Computed values

Q: What does HSE06 on r²SCAN geometries give for an In atom (neighbours O at 2.12, 2.13, 2.15, 2.19, 2.29 and 2.37 Å; nearest metal Ga at 3.08 Å; 3.29 Å from the defect) at interstitial H (charge 0; as H on metal; nearest metals Zn at 1.7 Å, Zn at 2.0 Å, Ga at 2.7 Å, Zn at 2.9 Å and In at 3.2 Å) in InGaZnO4 (amorphous) (remark: a learned potential made the glass; this method's Ga and In couplings were 30 to 70% too small in two measured radicals; the isotropic part lacks core polarization; this form is never the stable one in HSE06)?
A: The ¹¹⁵In isotropic hyperfine coupling constant is -24.6 MHz, the smallest-magnitude principal value of the ¹¹⁵In hyperfine tensor is -23.6 MHz, the second-strongest principal hyperfine coupling to the indium-115 nucleus is -24.6 MHz and the largest-magnitude eigenvalue of the In-115 hyperfine matrix is -25.6 MHz.